Formula & Symmetry & System & Functional & Remark & Result \\
\hline
(1 0 0) Pb$_4$SnS$_5$ surface & I4/mmm, tetragonal & film thickness 6.3 Å & PBE & - & nearest-neighbor distance averaged over all atoms 2.748 Å; height difference between the highest and lowest nuclei in the film 4.106 Å; closest atom–atom distance 2.597 Å \\
nonacobalt octasulfide & I4/mmm, tetragonal & - & PBEsol & - & density of electronic states g(E) within roughly 0.4 eV on either side of the Fermi level 0.398 states/eV per atom \\
BiSbAs$_2$O$_{10}$ & P-1, triclinic & neutral Sb-on-As antisite defect (Sb$_{\mathrm{As}}$), calculated in a cell of 28 atoms & LDA & doubtful & calculated maximum gap around the Fermi energy 1.003 eV \\
C49 titanium disilicide & Cmcm, orthorhombic & - & revPBE & - & density of electronic states g(E) within roughly 0.2 eV on either side of the Fermi level 0.253 states/eV per atom \\